We ran r²SCAN on ordered Mg<sub>0.25</sub>Cd<sub>0.75</sub>F<sub>2</sub> (Immm) and found that its one-third of the trace of the high-frequency dielectric tensor is 2.315 and its directionally averaged long-wavelength refractive index is 1.521.

We ran r2SCAN+D3(BJ)-ATM on CsGaGeSeS3 (P1) and found that its one-third of the trace of the high-frequency dielectric tensor is 5.065 and its directionally averaged long-wavelength refractive index is 2.251.

When MgZnCd<sub>2</sub>TeSe<sub>3</sub> (Cm) is calculated with GGA-PBEsol (remark: doubtful), the one-third of the trace of the high-frequency dielectric tensor is 7.301 and the directionally averaged long-wavelength refractive index is 2.702.

We ran r²SCAN on strontium lutetium oxide (Sr<sub>3</sub>Lu<sub>4</sub>O<sub>9</sub>) (R3) and found that its one-third of the trace of the high-frequency dielectric tensor is 3.730, its directionally averaged long-wavelength refractive index is 1.931 and its birefringence (n<sub>e</sub> − n<sub>o</sub>) is 0.029.